{"compound": "Zr3In3Al2", "space_group": "P-62m", "method": "vdW-DF3-opt2", "volume per atom [Å³ per atom]": 20.8}
{"compound": "ordered Cs0.5Rb0.5ZnP", "space_group": "P-3m1", "method": "PBEsol on HSE06 bands+SOC", "isotropic average of the electron mobility at T = 300 K [cm²/Vs]": 101.5, "in-plane (basal) electron mobility at 300 K [cm²/Vs]": 118.3, "c-axis electron mobility at 300 K [cm²/Vs]": 67.71, "hole mobility μh at 300 K (averaged over directions) [cm²/Vs]": 44.82, "basal-plane μp at 300 K [cm²/Vs]": 65.51, "300 K hole mobility along the crystallographic c axis [cm²/Vs]": 3.457}
{"compound": "ordered Mg0.5Zn0.5S0.25Te0.75", "space_group": "Pm", "method": "GGA-PBEsol", "E_f [eV/atom]": -0.64}
{"compound": "Ta-Co-Al compound TaCo4Al5", "space_group": "P4/mmm", "method": "HSE06 hybrid DFT", "density of states N(E) averaged over approximately EF ± 0.2 eV [states/eV per atom]": 0.268}
{"compound": "Mg4Hg2Te3S3", "space_group": "P1", "method": "r2SCAN+D3(BJ)-ATM", "calculated minimum direct energy gap [eV]": 1.533}
{"compound": "PbGe6Si", "space_group": "P3m1", "method": "PET-MAD-S 1.6 (machine-learned potential)", "polycrystalline shear modulus in the Voigt-Reuss-Hill approximation [GPa]": 32.11, "isotropic Young's modulus in the Voigt–Reuss–Hill (VRH) scheme [GPa]": 81.15, "elastic stiffness coefficient c11 [GPa]": 100.7, "elastic stiffness coefficient c12 [GPa]": 37.20, "elastic stiffness coefficient c13 [GPa]": 29.55, "elastic stiffness coefficient c33 [GPa]": 121.5}
{"compound": "ordered TiRh2Si0.5Ge0.5", "space_group": "Cmmm", "system": "+1.5% (001) biaxial strain", "method": "PET-OMat-S (machine-learned potential)", "volume per atom [Å³ per atom]": 14.4}
{"compound": "ScPtZn", "space_group": "Cmcm", "method": "SevenNet-l3i5 (machine-learned potential)", "volume per atom [Å³ per atom]": 17.5}
{"compound": "Cu2ZnSnSe3S", "space_group": "Cm", "method": "mBEEF", "calculated energy band gap [eV]": 0.00, "lab value": "Cu2ZnSn(S0.25Se0.75)4 (alloy, kesterite, I-4): optical gap 1.1 eV (film, solar cell absorber, S/(S+Se) ratio by EDS, external quantum efficiency)"}
{"compound": "Ag-Cu-Al compound AgCuAl", "space_group": "I4mm", "method": "PET-OMAD-S (machine-learned potential)", "E_f [eV/atom]": -0.12}
{"compound": "NbMoSi4C6", "space_group": "P3m1", "method": "MACE-MPA-0 (machine-learned potential)", "remark": "doubtful: the cell is unstable against strain in DFT", "elastic stiffness coefficient c44 [GPa]": 84.57, "Poisson's ratio (Hill)": 0.265, "longitudinal sound speed in the polycrystalline material [km/s]": 8.366, "aggregate shear-wave velocity VS [km/s]": 4.734, "ΘD (elastic) [K]": 692.3}
{"compound": "ordered FrMnBr0.5Cl2.5", "space_group": "Amm2", "system": "+2.4% strain applied along the [100] axis", "method": "GGA-PBEsol", "remark": "not the ground state", "lowest optical-branch frequency at the BZ center (negative for an imaginary mode) [cm-1]": 18.61}
{"compound": "Sc4P3Se", "space_group": "Pm-3m", "method": "HSE12s", "calculated energy band gap [eV]": 0.00}
{"compound": "Na2H2S", "space_group": "C2/c", "method": "r2SCAN meta-GGA", "static dielectric constant ε0": 7.5}
{"compound": "GaAlB2P4", "space_group": "Pm", "system": "-2.4% biaxial strain in the (100) plane, other dimensions held", "method": "GGA-PBEsol", "remark": "without LO-TO splitting", "ω_max(Γ) [cm-1]": 752}
{"compound": "cobalt germanide Co7Ge", "space_group": "Fm-3m", "method": "GGA-PBEsol", "E_f [eV/atom]": -0.02}
{"compound": "zirconium titanium indium carbide ZrTi2InC", "space_group": "P4/mmm", "method": "rev-vdW-DF2", "E_f [eV/atom]": -0.58}
{"compound": "Ti2NbC2Si", "space_group": "P-6m2", "method": "PET-MAD-S 1.6 (machine-learned potential)", "elastic stiffness coefficient c44 [GPa]": 163.6, "Poisson's ratio (Hill)": 0.248, "longitudinal sound speed in the polycrystalline material [km/s]": 7.964, "aggregate shear-wave velocity VS [km/s]": 4.609, "ΘD (elastic) [K]": 658.8}
{"compound": "gamma'-molybdenum monocarbide", "space_group": "P63/mmc", "method": "HSE06 hybrid DFT", "volume per atom [Å³ per atom]": 10.2}
{"compound": "calcium lanthanum sulfide CaLaS2", "space_group": "P4/mmm", "method": "DFT-LDA", "volume per atom [Å³ per atom]": 23.0}
{"compound": "strontium palladium antimonide SrPd2Sb", "space_group": "R-3m", "method": "GGA-PBEsol", "direction-averaged ρλ [10⁻¹⁶ Ω m²]": 16.00, "bulk resistivity × MFP, basal plane [10⁻¹⁶ Ω m²]": 11.36, "ρλ along the c-axis [10⁻¹⁶ Ω m²]": 87.88, "Poisson's ratio (Hill)": 0.309, "longitudinal sound speed in the polycrystalline material [km/s]": 3.672, "aggregate shear-wave velocity VS [km/s]": 1.929}
{"compound": "Au-Li compound Au3Li", "space_group": "P4/mmm", "method": "r2SCAN meta-GGA", "remark": "doubtful", "mean magnitude of the group velocity on the Fermi surface [10⁵ m/s]": 10.59}
{"compound": "hcp elemental iron", "space_group": "P63/mmc", "method": "GGA-PBEsol", "density of states N(E) averaged over approximately EF ± 0.2 eV [states/eV per atom]": 1.195, "mean magnitude of the group velocity on the Fermi surface [10⁵ m/s]": 3.771}
{"compound": "CuSnSb", "space_group": "Pmn21", "method": "MS-PBEl", "density of states N(E) averaged over approximately EF ± 0.2 eV [states/eV per atom]": 0.396}